Simulation summary

orthorhombic Au₂CuSn₃ in Cmc2₁, +2% equibiaxial strain in (001) by PBE (remark: doubtful) => energy relative to the unstrained cell 7.037 meV/atom
monoclinic In₆Sn in C2/m by MACE-MPA-0 (machine-learned potential) (remark: doubtful: it relaxed to a cell whose proportions differ from the given one's by over 8%) => formation energy 0.00 eV/atom